DFT results

Task: estimate the r2SCAN result for a neutral vacancy on the arsenic sublattice (site 4 of 5) in monoclinic Ga4In2As5Sb [Pm] (48-atom cell, from the pure elements) (remark: doubtful).
Answer: formation energy 2.92 eV

Q: What does RS-DDH give for Sc substituting for Mg in chalcopyrite MgSiAs2 [I-42d] (1 in 16) (remark: doubtful)?
A: The net spin moment of the cell is 1 μB.